Relaxed structures from a DFT study of an ordered monolayer of the alcohol C18H38O (R-OH → RO* + H*, R = octadecyl, H* on a surface anion) on bare rutile GeO2(110)

They can include metastable forms, forms that only their symmetry keeps from distorting, and reference structures, such as a clean host or a free molecule. Many lattices were held, and may come from another functional. Learned potentials proposed many of the starting structures, and made any amorphous part.

A slab (54 C, 32 Ge, 114 H and 67 O atoms), relaxed in rev-vdW-DF2 with the first 48 atoms held:
267
Lattice="9.3017 6.7217 0 -3.643 5.0413 0 0 0 54" pbc="T T F"
O 0.502 4.201 1
O 2.828 5.882 1
O 5.153 7.562 1
O 7.479 9.242 1
Ge -0.661 3.361 2.066
Ge 1.665 5.041 2.066
Ge 3.99 6.722 2.066
Ge 6.316 8.402 2.066
O 0.484 1.776 2.162
O 2.809 3.457 2.162
O -1.805 4.944 2.163
O 5.135 5.137 2.162
O 0.52 6.625 2.163
O 7.46 6.818 2.162
O 2.846 8.305 2.163
O 5.171 9.986 2.163
Ge 2.324 1.68 2.459
Ge 4.649 3.361 2.459
Ge 6.975 5.041 2.459
Ge 9.3 6.722 2.459
O 0.502 4.2 3.44
O 2.827 5.881 3.44
O 5.153 7.561 3.44
O 7.478 9.242 3.44
O 2.323 1.68 4.256
O 4.649 3.361 4.256
O 6.974 5.041 4.256
O 9.299 6.722 4.256
Ge 0.501 4.2 5.282
Ge 2.827 5.881 5.282
Ge 5.152 7.561 5.282
Ge 7.478 9.242 5.282
O 0.053 2.372 5.391
O 2.378 4.053 5.391
O -1.375 4.349 5.39
O 4.704 5.733 5.391
O 0.95 6.029 5.39
O 7.029 7.413 5.391
O 3.276 7.71 5.39
O 5.601 9.39 5.39
Ge 1.161 0.84 5.512
Ge 3.486 2.52 5.512
Ge 5.811 4.201 5.512
Ge 8.137 5.881 5.512
O 2.323 1.68 6.677
O 4.649 3.36 6.677
O 6.974 5.041 6.677
O 9.3 6.721 6.677
O 0.465 4.214 7.287
O 2.814 5.907 7.274
O 5.149 7.601 7.294
O 7.459 9.263 7.328
Ge -0.674 3.368 8.548
O 2.762 3.508 8.525
Ge 1.635 5.038 8.454
O 5.101 5.199 8.53
Ge 4.007 6.755 8.474
O 7.412 6.867 8.544
O 0.454 1.838 8.553
Ge 4.632 3.386 8.618
O -1.783 4.92 8.621
O 0.544 6.598 8.605
Ge 9.282 6.742 8.626
O 2.865 8.278 8.614
Ge 6.305 8.413 8.557
O 5.184 9.956 8.622
Ge 2.313 1.697 8.656
Ge 6.96 5.061 8.665
O 2.849 5.844 9.674
O 0.526 4.211 9.774
O 5.149 7.539 9.796
O 7.492 9.215 9.803
O 4.56 3.485 10.493
O 9.218 6.818 10.487
O 2.293 1.768 10.572
O 6.894 5.13 10.583
Ge 2.804 5.917 11.452
O -1.404 4.379 11.631
O 3.193 7.711 11.612
Ge 0.459 4.27 11.726
O 0.979 6.09 11.674
Ge 7.447 9.278 11.723
O 5.584 9.436 11.661
Ge 1.095 0.862 11.773
O 0.043 2.447 11.804
Ge 3.497 2.606 11.807
Ge 5.734 4.229 11.815
Ge 8.135 5.956 11.81
Ge 5.081 7.641 11.799
O 2.34 4.148 11.865
O 4.612 5.805 11.896
O 6.956 7.469 11.909
O 0.014 0.011 12.957
O 4.642 3.374 12.998
O -1.296 6.704 13.045
O 3.346 10.048 13.056
H -0.758 5.947 13.47
H 3.924 9.269 13.458
O 0.158 4.529 13.644
O -1.771 2.799 13.732
O 4.795 8.004 13.653
H -0.992 3.456 13.861
H 2.02 5.351 14.061
H 3.032 7.024 14.182
H 4.541 6.07 14.409
C 1.302 4.649 14.518
C 4.093 7.076 14.503
H 8.395 7.753 14.477
H 1.807 3.669 14.592
H 6.629 7.969 14.698
C 7.603 8.462 14.755
H 0.725 7.262 15.332
H -0.806 6.455 15.703
H 3.87 9.671 15.675
H -2.047 4.418 15.801
C 0.945 5.164 15.9
C 0.255 6.525 16.011
C 4.142 7.53 15.958
H 2.37 8.784 15.966
C -1.451 2.352 16.12
H -0.378 2.599 16.232
H 5.195 7.587 16.288
C 3.433 8.848 16.272
H 5.933 10.078 16.26
H 0.352 4.413 16.447
H 1.907 5.227 16.438
C -2.305 3.572 16.466
H 3.683 6.722 16.56
H 7.661 8.271 16.858
H 3.649 4.067 17.098
H 2.184 3.164 17.513
H 6.886 6.285 17.52
C 0.337 7.006 17.462
H 1.143 1.057 17.632
H 1.403 7.114 17.738
C 3.257 3.271 17.761
C 3.535 9.199 17.758
C -2.125 3.989 17.925
H 5.407 5.398 17.893
H 4.603 9.258 18.044
H -1.045 4.098 18.149
C 6.483 5.461 18.143
H -0.06 6.216 18.128
H 9.017 6.847 18.09
C -2.847 5.28 18.293
H 3.114 8.37 18.363
H 6.824 9.894 18.585
H 3.063 5.813 18.926
C 3.402 3.696 19.222
H 1.605 4.901 19.328
H 6.357 7.946 19.399
H 0.633 2.755 19.484
H 4.476 3.797 19.467
C 2.682 4.996 19.571
C 6.646 5.815 19.622
C -2.644 5.68 19.753
H 4.879 7.06 19.774
H -0.798 1.827 19.939
H 3.024 2.886 19.874
H 7.723 5.878 19.869
H -1.56 5.779 19.961
C 5.957 7.12 20.02
C 0.286 1.932 20.138
H 6.247 4.987 20.242
H -2.998 4.861 20.41
H 2.5 7.513 20.761
C 2.839 5.394 21.037
H 1.043 6.599 21.161
H 3.915 5.49 21.277
H 5.844 9.604 21.274
H 0.105 4.433 21.353
C 2.121 6.691 21.402
C 6.124 7.472 21.498
C 0.496 2.318 21.6
H 4.361 8.722 21.641
H 2.464 4.575 21.68
H 7.202 7.533 21.744
H 1.581 2.426 21.801
H -1.313 3.483 21.803
C 5.438 8.779 21.893
C -0.23 3.599 22.001
H 5.724 6.646 22.12
H 0.156 1.489 22.251
H 5.572 4.155 22.61
C 2.281 7.077 22.871
H 4.122 3.229 23.007
H 3.357 7.177 23.109
H -0.439 6.088 23.235
C 1.557 8.369 23.247
H 5.314 11.263 23.151
C 5.597 9.13 23.372
C -0.021 3.976 23.465
H 1.912 6.252 23.509
H 3.831 10.376 23.505
H 6.673 9.193 23.623
H 1.063 4.095 23.667
H -1.843 5.118 23.681
C 4.905 10.435 23.764
C -0.762 5.246 23.877
H 5.194 8.303 23.991
H -0.351 3.137 24.11
H 4.992 5.824 24.467
C 1.716 8.748 24.718
H 3.548 4.885 24.855
H 8.401 7.872 25.037
H 2.791 8.855 24.956
H 2.646 2.682 25.134
C 4.624 4.99 25.099
C 5.052 10.781 25.246
C -0.554 5.614 25.344
H 6.92 6.973 25.369
H 1.353 7.917 25.352
H 0.529 5.745 25.542
H 6.126 10.85 25.505
H 1.254 1.691 25.576
C 7.992 7.037 25.64
C 2.335 1.83 25.77
H 4.651 9.949 25.857
H -0.87 4.766 25.983
H 4.389 7.478 26.323
C 4.774 5.365 26.573
H 2.951 6.521 26.688
H 5.846 5.482 26.815
H -1.473 2.784 26.913
C 4.022 6.639 26.948
H 2.081 4.294 27.058
C 8.122 7.375 27.125
C 2.543 2.188 27.24
H 4.415 4.528 27.201
H 6.345 8.605 27.224
H -0.109 0.723 27.396
H -0.018 7.373 27.435
H 0.696 3.284 27.473
C 7.412 8.671 27.511
C 1.774 3.431 27.679
H 7.713 6.541 27.729
H -1.402 6.371 27.871
H 3.747 9.123 28.137
C 4.138 7.022 28.424
H 2.304 8.16 28.451
H -2.081 4.415 28.73
H 5.204 7.158 28.691
C 3.359 8.294 28.759
H 1.503 5.876 28.97
C 7.516 9.018 28.997
H 5.738 10.242 29.047
H 3.775 6.187 29.052
C 1.964 3.772 29.156
H -0.72 2.37 29.287
C -2.504 3.6 29.348
H 3.043 3.916 29.366
H 0.116 4.867 29.37
C 1.189 5.016 29.59
H 7.095 8.19 29.601
H 1.65 2.909 29.776
C 3.414 8.686 30.234
H 2.879 9.632 30.42
H 4.454 8.819 30.573
C -2.415 3.976 30.825
H 2.954 7.912 30.868
H -2.939 4.923 31.033
H -1.367 4.096 31.144
C 1.371 5.349 31.069
H 2.432 5.531 31.307
H 0.802 6.246 31.359
H 6.436 9.919 31.462
H 1.032 4.515 31.707

A slab (54 C, 32 Ge, 114 H and 67 O atoms), relaxed in rev-vdW-DF2 with the first 48 atoms held:
267
Lattice="-10.6193 0 0 1.3176 -6.7217 0 0 0 54" pbc="T T F"
O -2.831 -5.881 1
O -0.506 -4.201 1
O -8.799 -2.521 1
O -6.474 -0.84 1
Ge -1.668 -5.041 2.066
Ge 0.657 -3.361 2.066
Ge -7.637 -1.68 2.066
Ge -5.311 0 2.066
O -0.524 -6.626 2.162
O -5.138 -5.138 2.163
O -8.818 -4.945 2.162
O -2.813 -3.458 2.163
O -6.492 -3.265 2.162
O -0.488 -1.777 2.163
O -4.167 -1.585 2.162
O -8.781 -0.097 2.163
Ge -6.978 -5.041 2.459
Ge -4.652 -3.361 2.459
Ge -2.327 -1.68 2.459
Ge -0.002 0 2.459
O -2.831 -5.882 3.44
O -0.506 -4.202 3.44
O -8.8 -2.521 3.44
O -6.474 -0.841 3.44
O -6.978 -5.041 4.256
O -4.653 -3.361 4.256
O -2.328 -1.68 4.256
O -0.002 0 4.256
Ge -2.832 -5.882 5.282
Ge -0.506 -4.202 5.282
Ge -8.8 -2.521 5.282
Ge -6.475 -0.841 5.282
O -0.955 -6.03 5.391
O -4.708 -5.734 5.39
O -9.249 -4.35 5.391
O -2.383 -4.053 5.39
O -6.923 -2.669 5.391
O -0.058 -2.373 5.39
O -4.598 -0.989 5.391
O -8.351 -0.692 5.39
Ge -8.141 -5.882 5.512
Ge -5.816 -4.201 5.512
Ge -3.49 -2.521 5.512
Ge -1.165 -0.841 5.512
O -6.978 -5.042 6.677
O -4.653 -3.361 6.677
O -2.328 -1.681 6.677
O -0.002 -0.001 6.677
O -2.806 -5.915 7.323
O -0.506 -4.236 7.294
O -8.779 -2.556 7.273
O -6.442 -0.852 7.295
O -5.095 -5.195 8.537
O -2.777 -3.518 8.539
Ge 0.64 -3.392 8.474
O -0.441 -1.831 8.527
Ge -7.607 -1.681 8.462
O -8.745 -0.158 8.521
Ge -5.298 -0.014 8.549
O -0.535 -6.599 8.626
Ge -6.961 -5.068 8.62
Ge -1.659 -5.055 8.552
O -8.841 -4.919 8.613
O -6.512 -3.237 8.612
Ge -2.311 -1.704 8.626
O -4.191 -1.564 8.622
Ge -4.637 -3.387 8.652
Ge -10.606 -0.021 8.656
O -8.817 -2.485 9.673
O -2.845 -5.865 9.793
O -0.508 -4.175 9.797
O -6.51 -0.833 9.795
O -6.902 -5.168 10.489
O -2.238 -1.794 10.489
O -4.591 -3.467 10.556
O -10.534 -0.102 10.578
Ge -8.767 -2.566 11.448
O -0.918 -6.079 11.639
O -9.177 -4.351 11.626
O -4.563 -1.039 11.618
Ge -2.77 -5.965 11.695
O -6.945 -2.728 11.67
Ge -8.076 -5.907 11.812
Ge -5.812 -4.292 11.781
Ge -0.455 -4.255 11.814
Ge -3.408 -2.566 11.778
Ge -6.442 -0.903 11.773
Ge -1.164 -0.916 11.811
O -4.643 -5.803 11.874
O -2.347 -4.157 11.89
O 0.05 -2.417 11.868
O -8.338 -0.817 11.949
O -6.955 -5.066 12.973
O -4.706 -3.296 13.004
O -2.3 -1.739 12.965
O 1.266 -6.669 13.065
H 0.653 -5.926 13.45
H -5.234 -2.495 13.395
O -0.214 -4.576 13.653
O -6.048 -1.196 13.665
O -2.71 -6.248 13.791
H -4.705 -0.279 13.879
H -9.784 -2.791 14.023
H -4.262 -4.962 14.263
H -8.893 -4.305 14.378
H -2.613 -4.301 14.428
C 0.735 -3.814 14.431
H -7.496 -2.472 14.466
C -3.25 -5.172 14.623
H -8.765 -0.426 14.665
C -6.924 -1.572 14.76
H -6.021 -6.209 15.067
C -7.834 -0.454 15.256
H -1.63 -2.712 15.481
H -6.238 -1.885 15.572
H -0.283 -1.624 15.775
C 0.268 -3.706 15.871
C -3.334 -5.468 16.112
C -0.733 -2.579 16.112
H -0.152 -4.682 16.181
H -5.187 -4.368 16.161
H -3.803 -6.454 16.293
H -3.759 -3.373 16.434
H -9.461 -3.542 16.507
H -2.336 -5.488 16.584
H -8.748 -6.261 16.653
C -4.215 -4.348 16.694
C -8.168 -0.569 16.748
H -7.362 -5.199 16.91
H -8.625 -1.553 16.969
C -7.794 -6.176 17.208
H -2.976 -1.389 17.328
H -7.232 -0.531 17.341
C -1.114 -2.47 17.584
H -1.565 -0.355 17.57
H -1.589 -3.415 17.915
C -2.036 -1.299 17.908
H -6.386 -3.334 18.01
C -4.497 -4.371 18.195
H -0.19 -2.377 18.19
H -4.998 -2.269 18.254
H -4.945 -5.342 18.482
H 0.649 -5.122 18.582
C -5.443 -3.23 18.583
C -8.076 -6.161 18.712
H -3.553 -4.286 18.765
H -8.578 -4.059 18.795
H -9.833 -0.41 19.018
C -9.013 -5.023 19.128
H -4.233 -0.159 19.214
H -7.121 -6.074 19.266
H -1.516 -5.822 19.424
C -2.35 -1.208 19.399
H -2.801 -2.162 19.738
H -7.655 -2.098 19.834
C -3.279 -0.055 19.768
H -1.403 -1.11 19.964
C -5.77 -3.14 20.073
H -6.263 -1.033 20.054
H -6.222 -4.093 20.412
H -0.572 -3.908 20.438
C -6.713 -1.982 20.406
C -9.299 -4.945 20.629
H -9.8 -2.84 20.639
H -4.833 -3.028 20.651
H 0.881 -5.903 20.972
C 0.379 -3.793 20.994
H -4.138 -5.664 21.105
H -8.347 -4.834 21.183
C -2.245 -6.696 21.266
H -2.747 -4.593 21.298
C -3.18 -5.552 21.648
H -3.998 -0.934 21.608
H -8.922 -0.823 21.676
H -1.288 -6.59 21.814
H -6.21 -6.477 21.871
C -7.034 -1.863 21.897
C -7.972 -0.704 22.234
H -7.482 -2.812 22.252
H -1.813 -2.647 22.284
C 0.08 -3.682 22.49
H -6.09 -1.747 22.465
H -0.422 -1.575 22.471
H -0.362 -4.633 22.848
C -0.861 -2.525 22.837
H -5.351 -4.436 22.975
H -9.591 -3.562 23.048
C -3.454 -5.462 23.148
H -3.962 -3.36 23.152
H -3.887 -6.419 23.5
H -8.847 -6.273 23.535
C -4.393 -4.314 23.516
H -2.497 -5.346 23.691
H -7.456 -5.198 23.711
C -8.269 -0.582 23.729
C -7.891 -6.149 24.079
H -8.707 -1.532 24.093
H -3.047 -1.368 24.143
C -1.152 -2.403 24.333
H -7.318 -0.46 24.282
H -1.653 -0.296 24.317
H -1.591 -3.352 24.699
C -2.089 -1.246 24.686
H -6.565 -3.177 24.819
H -0.199 -2.282 24.883
C -4.669 -4.201 25.014
H -5.176 -2.099 24.989
H -5.102 -5.153 25.381
H 0.551 -5.006 25.401
C -5.609 -3.048 25.364
C -8.169 -6.029 25.578
H -3.713 -4.077 25.558
H -8.681 -3.926 25.567
C -9.109 -4.878 25.939
H -9.916 -0.26 25.947
H -4.264 -0.1 26.013
H -7.211 -5.904 26.119
H -1.559 -5.743 26.183
C -2.365 -1.126 26.186
C -1.987 -6.697 26.551
H -2.795 -2.078 26.554
H -7.786 -1.899 26.64
H -1.407 -1.002 26.725
H -6.402 -0.816 26.802
C -5.892 -2.916 26.859
H -6.324 -3.864 27.235
H -0.663 -3.736 27.237
C -6.835 -1.76 27.189
C -9.384 -4.753 27.44
H -4.938 -2.784 27.405
H -9.899 -2.652 27.403
H 0.807 -5.703 27.815
C 0.291 -3.6 27.783
H -4.165 -5.569 27.879
H -8.428 -4.619 27.981
H -2.784 -4.482 28.044
C -2.26 -6.583 28.052
C -3.205 -5.437 28.415
H -4.002 -0.816 28.42
H -9.032 -0.609 28.423
H -1.301 -6.453 28.591
H -6.343 -6.232 28.568
C -7.132 -1.602 28.68
H -1.891 -2.445 29.023
C -8.088 -0.446 28.976
H -7.563 -2.544 29.072
H -6.185 -1.451 29.233
H -0.516 -1.359 29.219
C -0.002 -3.458 29.277
C -0.955 -2.304 29.594
H -0.433 -4.405 29.658
H -5.41 -4.316 29.781
H -9.671 -3.316 29.829
C -3.476 -5.321 29.916
H -4.028 -3.209 29.932
H -3.889 -6.278 30.284
C -4.43 -4.18 30.267
H -2.516 -5.183 30.448
C -8.39 -0.268 30.463
H -7.785 -6.167 30.636
H -8.827 -1.184 30.89
H -7.473 -0.042 31.032
C -1.277 -2.163 31.08
H -1.973 -1.328 31.264
H -4.602 -4.112 31.353
H -1.745 -3.08 31.475
H -0.366 -1.975 31.67

A slab (54 C, 32 Ge, 114 H and 67 O atoms), relaxed in rev-vdW-DF2 with the first 48 atoms held:
267
Lattice="-10.6193 0 0 1.3176 -6.7217 0 0 0 54" pbc="T T F"
O -2.831 -5.881 1
O -0.506 -4.201 1
O -8.799 -2.521 1
O -6.474 -0.84 1
Ge -1.668 -5.041 2.066
Ge 0.657 -3.361 2.066
Ge -7.637 -1.68 2.066
Ge -5.311 0 2.066
O -0.524 -6.626 2.162
O -5.138 -5.138 2.163
O -8.818 -4.945 2.162
O -2.813 -3.458 2.163
O -6.492 -3.265 2.162
O -0.488 -1.777 2.163
O -4.167 -1.585 2.162
O -8.781 -0.097 2.163
Ge -6.978 -5.041 2.459
Ge -4.652 -3.361 2.459
Ge -2.327 -1.68 2.459
Ge -0.002 0 2.459
O -2.831 -5.882 3.44
O -0.506 -4.202 3.44
O -8.8 -2.521 3.44
O -6.474 -0.841 3.44
O -6.978 -5.041 4.256
O -4.653 -3.361 4.256
O -2.328 -1.68 4.256
O -0.002 0 4.256
Ge -2.832 -5.882 5.282
Ge -0.506 -4.202 5.282
Ge -8.8 -2.521 5.282
Ge -6.475 -0.841 5.282
O -0.955 -6.03 5.391
O -4.708 -5.734 5.39
O -9.249 -4.35 5.391
O -2.383 -4.053 5.39
O -6.923 -2.669 5.391
O -0.058 -2.373 5.39
O -4.598 -0.989 5.391
O -8.351 -0.692 5.39
Ge -8.141 -5.882 5.512
Ge -5.816 -4.201 5.512
Ge -3.49 -2.521 5.512
Ge -1.165 -0.841 5.512
O -6.978 -5.042 6.677
O -4.653 -3.361 6.677
O -2.328 -1.681 6.677
O -0.002 -0.001 6.677
O -2.846 -5.86 7.284
O -0.528 -4.171 7.296
O -8.817 -2.502 7.287
O -6.498 -0.809 7.291
Ge -3.984 -6.696 8.495
O -0.56 -6.568 8.537
Ge -1.696 -5.044 8.502
O -8.863 -4.894 8.54
Ge -9.956 -3.337 8.502
O -6.529 -3.208 8.538
Ge -7.665 -1.683 8.494
O -4.213 -1.533 8.534
O -5.119 -5.165 8.621
Ge -6.996 -5.019 8.635
O -2.796 -3.488 8.617
O -0.465 -1.803 8.619
Ge -2.345 -1.658 8.633
O -8.765 -0.127 8.622
Ge 1.301 -6.704 8.66
Ge -4.666 -3.343 8.658
O -0.486 -4.233 9.71
O -6.456 -0.871 9.697
O -2.823 -5.898 9.794
O -8.787 -2.539 9.797
O -7.066 -4.926 10.515
O -2.412 -1.57 10.502
O 1.247 -6.631 10.583
O -4.717 -3.273 10.576
Ge -0.547 -4.153 11.501
Ge -6.515 -0.795 11.48
O -4.777 -5.734 11.664
O -2.378 -4.003 11.67
O -0.123 -2.367 11.651
O -8.345 -0.637 11.659
Ge -8.153 -5.812 11.823
Ge -5.881 -4.169 11.82
Ge -3.496 -2.449 11.82
Ge -1.239 -0.813 11.824
O -0.969 -5.917 11.904
Ge -2.874 -5.826 11.869
O -9.352 -4.299 11.918
O -6.933 -2.555 11.905
Ge -8.844 -2.464 11.853
O -4.702 -0.938 11.888
O -7.01 -4.998 12.993
O -2.37 -1.63 12.984
O -4.609 -3.425 13.054
O -10.579 -0.057 13.066
H -4.025 -4.193 13.473
H -10.015 -0.825 13.493
O -3.087 -5.422 13.675
O -9.039 -2.062 13.651
H -5.468 -0.477 14.08
H -0.408 -4.245 14.156
H -8.641 -3.916 14.52
C -3.646 -6.375 14.619
H -0.778 -2.569 14.622
C -9.283 -3.04 14.691
H -6.794 -5.082 14.827
C -0.129 -3.43 14.86
H -2.962 -0.358 14.988
H -4.42 -5.832 15.189
H -4.229 -2.363 15.306
H -7.692 -0.519 15.307
C -3.906 -0.241 15.546
H -8.932 -2.556 15.617
O -6.625 -5.215 15.791
C -6.843 -6.603 16.084
H 0.306 -5.926 16.055
C -4.348 -1.601 16.098
H -9.248 -0.112 16.079
H -1.504 -4.162 16.35
C -0.433 -3.903 16.287
H -5.428 -1.582 16.333
H -2.4 -6.257 16.375
C 0.408 -5.086 16.773
H -9.139 -4.815 16.783
H -0.282 -3.048 16.977
H -3.626 -4.17 17.057
H -7.369 -2.338 17.104
H -2.494 -1.96 17.16
C -3.584 -2.025 17.348
H -5.172 -6.691 17.434
C -7.57 -0.2 17.447
C -3.939 -3.434 17.823
H -5.039 -3.537 17.89
H -8.883 -1.864 17.89
C -7.796 -1.654 17.863
H -0.543 -0.833 17.949
H -6.699 -6.242 18.194
H -1.086 -5.827 18.154
C -0.013 -5.554 18.168
H -3.793 -1.303 18.162
C -0.521 -0.015 18.697
H -8.762 -6.439 18.797
H -3.253 -5.931 18.9
H 0.074 -4.708 18.878
H -7.075 -4.13 18.865
H -2.208 -3.653 19.108
C -3.306 -3.784 19.169
C -7.194 -2.002 19.223
H -6.101 -1.825 19.2
C -3.622 -5.2 19.647
C -7.473 -3.445 19.64
H -4.719 -5.34 19.684
H -8.568 -3.612 19.659
H -0.184 -2.528 19.802
H -3.655 -3.059 19.931
H -2.084 -0.86 19.932
H -7.594 -1.313 19.992
C -1.026 -0.551 20.037
C -0.205 -1.725 20.567
H -6.788 -5.945 20.691
H -9.773 -1.406 20.704
H -4.254 -0.948 20.743
H 0.297 -6.455 20.786
C -3.023 -5.526 21.014
H -1.926 -5.376 20.981
C -6.885 -3.805 21.002
H -5.789 -3.649 20.985
C -7.189 -5.236 21.442
H -8.286 -5.392 21.452
H -5.742 -0.379 21.502
C -4.646 -0.225 21.485
H 0.126 -4.268 21.636
H -1.785 -2.624 21.741
H -3.407 -4.803 21.761
H -7.275 -3.102 21.764
C -0.735 -2.3 21.88
C 0.09 -3.473 22.408
H -7.819 -0.997 22.529
H -9.481 -3.147 22.559
H -3.964 -2.692 22.577
H -0.763 -1.5 22.647
C -6.617 -5.576 22.817
H -5.522 -5.411 22.811
H -2.97 -0.393 22.843
C -4.066 -0.55 22.859
H -5.464 -2.136 23.324
C -4.369 -1.975 23.319
H -9.326 -0.448 23.275
C -8.231 -0.283 23.27
H 0.41 -6.029 23.465
H -3.148 -6.555 23.604
H -7.022 -4.867 23.564
H -1.499 -4.385 23.559
C -0.451 -4.061 23.711
C 0.37 -5.237 24.239
H -9.202 -4.913 24.398
H -3.695 -4.445 24.417
H -7.522 -2.747 24.382
H -0.488 -3.267 24.484
C -3.801 -2.304 24.698
H -2.704 -2.146 24.691
C -7.663 -0.604 24.651
H -6.571 -0.427 24.651
H -9.04 -2.209 25.115
C -7.946 -2.032 25.115
H -5.201 -3.89 25.153
C -4.106 -3.729 25.156
H -0.638 -1.075 25.301
H -6.764 -6.614 25.39
H -1.229 -6.148 25.379
H -4.206 -1.587 25.44
C -0.181 -5.826 25.538
C -0.683 -0.281 26.073
H -8.938 -6.68 26.239
H -3.442 -6.198 26.268
H -0.222 -5.032 26.31
H -7.233 -4.478 26.25
C -3.547 -4.056 26.539
H -2.45 -3.903 26.537
C -7.385 -2.336 26.503
H -6.293 -2.154 26.506
H -4.955 -5.638 26.986
C -3.86 -5.479 27
H -8.76 -3.94 26.961
C -7.667 -3.76 26.975
H -0.39 -2.841 27.151
H -7.811 -1.619 27.231
H -2.292 -1.187 27.202
H -3.954 -3.336 27.277
C -1.245 -0.866 27.369
C -0.436 -2.04 27.917
H -6.965 -6.205 28.102
H -10.009 -1.72 28.084
H -4.529 -1.22 28.104
H -1.292 -0.069 28.138
C -3.315 -5.805 28.39
H -2.219 -5.651 28.4
C -7.126 -4.067 28.372
H -6.033 -3.889 28.394
H -8.515 -5.674 28.764
C -7.424 -5.496 28.821
H -6.04 -0.667 28.827
C -4.945 -0.51 28.843
H -0.1 -4.59 29.036
H -2.045 -2.948 29.04
H -3.73 -5.086 29.126
H -7.563 -3.355 29.098
C -1.005 -2.615 29.215
C -0.179 -3.773 29.773
H -8.127 -1.234 29.896
H -9.773 -3.448 30.017
H -1.068 -1.808 29.969
C -6.937 -5.827 30.231
C -4.396 -0.834 30.231
H -5.845 -5.655 30.296
H -3.301 -0.717 30.259
H -4.632 -1.868 30.531
H -9.663 -0.701 30.584
C -8.57 -0.545 30.641
H -0.629 -4.191 30.687
H -7.4 -5.128 30.954
H -4.821 -0.158 30.992
C -8.07 -0.911 32.036
H -6.976 -0.801 32.108
H -8.318 -1.953 32.294
H -8.521 -0.261 32.803

A slab (32 Ge and 64 O atoms), relaxed in rev-vdW-DF2 with the first 48 atoms held:
96
Lattice="9.3017 6.7217 0 -3.643 5.0413 0 0 0 54" pbc="T T F"
O 0.502 4.201 1
O 2.828 5.882 1
O 5.153 7.562 1
O 7.479 9.242 1
Ge -0.661 3.361 2.067
Ge 1.665 5.041 2.067
Ge 3.99 6.722 2.067
Ge 6.316 8.402 2.067
O 0.484 1.776 2.162
O 2.809 3.457 2.162
O -1.805 4.944 2.163
O 5.135 5.137 2.162
O 0.52 6.625 2.163
O 7.46 6.818 2.162
O 2.846 8.305 2.163
O 5.171 9.986 2.163
Ge 2.324 1.68 2.459
Ge 4.649 3.361 2.459
Ge 6.975 5.041 2.459
Ge 9.3 6.722 2.459
O 0.502 4.2 3.44
O 2.827 5.881 3.44
O 5.153 7.561 3.44
O 7.478 9.242 3.44
O 2.323 1.68 4.256
O 4.649 3.361 4.256
O 6.974 5.041 4.256
O 9.299 6.722 4.256
Ge 0.501 4.2 5.282
Ge 2.827 5.881 5.282
Ge 5.152 7.561 5.282
Ge 7.478 9.242 5.282
O 0.053 2.372 5.391
O 2.378 4.053 5.391
O -1.375 4.349 5.39
O 4.704 5.733 5.391
O 0.95 6.029 5.39
O 7.029 7.413 5.391
O 3.276 7.71 5.39
O 5.601 9.39 5.39
Ge 1.161 0.84 5.512
Ge 3.486 2.52 5.512
Ge 5.811 4.201 5.512
Ge 8.137 5.881 5.512
O 2.323 1.68 6.677
O 4.649 3.36 6.677
O 6.974 5.041 6.677
O 9.3 6.721 6.677
O 0.506 4.194 7.278
O 2.831 5.875 7.278
O 5.157 7.556 7.278
O 7.482 9.236 7.279
Ge -0.658 3.357 8.453
Ge 1.667 5.037 8.454
Ge 3.992 6.717 8.454
Ge 6.317 8.398 8.454
O 0.45 1.823 8.587
O 2.776 3.503 8.585
O -1.766 4.89 8.569
O 5.101 5.183 8.585
O 0.56 6.57 8.568
O 7.426 6.864 8.587
O 2.885 8.25 8.569
O 5.21 9.931 8.569
Ge -1.315 6.715 8.694
Ge 1.01 8.395 8.695
Ge 3.335 10.076 8.695
Ge 5.661 11.757 8.695
O 0.501 4.202 9.73
O 2.826 5.882 9.731
O 5.151 7.563 9.731
O 7.477 9.244 9.731
O -1.301 6.697 10.561
O 1.024 8.376 10.561
O 3.349 10.057 10.561
O 5.675 11.737 10.562
Ge -1.814 2.508 11.544
Ge 0.512 4.187 11.545
Ge 2.837 5.869 11.547
Ge 5.163 7.549 11.545
O 0.03 2.404 11.834
O 2.356 4.085 11.836
O 4.681 5.766 11.835
O 7.007 7.446 11.834
O -1.327 4.283 11.882
O 0.998 5.964 11.882
O 3.323 7.644 11.883
O 5.649 9.325 11.881
Ge -2.472 5.867 11.953
Ge -0.147 7.547 11.953
Ge 2.179 9.229 11.953
Ge 4.504 10.909 11.953
O 2.324 1.68 13.044
O 4.649 3.36 13.044
O 6.974 5.042 13.044
O 9.3 6.721 13.044
